First-principles data

r²SCAN+rVV10//rev-vdW-DF2 gives the reaction Ru(PhEt)(chd)* → Ru(cyclo[C(CH2CH2)CHCHCHCHCH])(chd)* + H* on Ru(10-15) (PhEt: ethylbenzene, chd: 1,3-cyclohexadiene) (remark: the same calculation in rev-vdW-DF2 missed its lab check; a bond is so stretched that an adsorbate may be little more than its pieces) a forward activation barrier from the adsorbed reactant of 0.50 eV.
optB88-vdW//rev-vdW-DF2 gives the reaction MoCl4* → MoCl3* + Cl* on Mo(110) precovered with 5.3 H per nm² (1.12 nm² cell) (remark: the same calculation in rev-vdW-DF2 missed its lab check on clean surfaces' barriers; it may split as it lands; the barrier may be too low, as DFT didn't follow the whole path) a forward activation barrier from the adsorbed reactant of 0.30 eV.